Q: What does hybrid DFT (HSE06) give for neutral Mn_{Cl} in monoclinic MnN4H8Cl2 (space group No. 12) (relative to the pure elements, supercell of 30 atoms)?
A: The E_form is 6.44 eV.

Task: estimate the hybrid DFT (HSE06) result for a neutral Sb-on-In antisite in In2Al5Sb7 (space group I-4m2) (28-atom cell, from the pure elements) (remark: doubtful: it includes the strain energy of another functional's geometry).
Answer: E_form 1.90 eV

Task: estimate the DFT (PBEsol) result for neutral V_{Sr} in tetragonal Sr2Fe2OSe2F2 (space group No. 139) (relative to the pure elements, supercell of 36 atoms).
Answer: E_form 4.88 eV

Task: estimate the DFT (r2SCAN) result for a neutral P interstitial in In2AlP3 (space group C222) (24-atom cell, from the pure elements).
Answer: E_form 3.50 eV

Q: What does DFT (PBEsol) give for neutral N_{i} in trigonal ScInAlN3 (space group No. 156) (relative to the pure elements, supercell of 48 atoms) (remark: doubtful: it includes the strain energy of another functional's geometry)?
A: The E_form is 2.44 eV.

Q: What does hybrid DFT (HSE06) give for a neutral Sb-on-Te antisite in USbTe (space group P4/nmm) (24-atom cell, from the pure elements) (remark: doubtful: it includes the strain energy of another functional's geometry)?
A: The E_form is 1.25 eV.

Q: What does r2SCAN+rVV10 give for a neutral Ca interstitial in SrCaNI (space group R3m) (28-atom cell, from the pure elements)?
A: The E_form is 4.38 eV.

Task: estimate the TM result for neutral Sc_{In} in tetragonal Sc3In2Al (space group No. 123) (relative to the pure elements, supercell of 24 atoms) (remark: doubtful: it includes the strain energy of another functional's geometry).
Answer: E_form 0.84 eV

Q: What does PET-OMAD-S (machine-learned potential) give for neutral V_{Ga} in tetragonal LaRu2Ga2B (space group No. 123) (relative to the pure elements, supercell of 24 atoms)?
A: The E_form is 2.21 eV.

Q: What does DFT (LDA) give for neutral V_{Co} (13-fold site) in monoclinic Ti5Co6Cu (space group No. 12) (relative to the pure elements, supercell of 24 atoms) (remark: doubtful: it includes the strain energy of another functional's geometry)?
A: The E_form is 1.09 eV.

Q: What does DFT (PBEsol) give for neutral V_{Mo} in tetragonal Mo4Cr5 (space group No. 139) (in the molybdenum-rich limit, using a cell of 27 atoms)?
A: The E_form is 2.85 eV.

Task: estimate the DFT (PBEsol) result for neutral V_{Sc} in orthorhombic Sc2Ru3In (space group No. 65) (relative to the pure elements, supercell of 24 atoms).
Answer: E_form 4.24 eV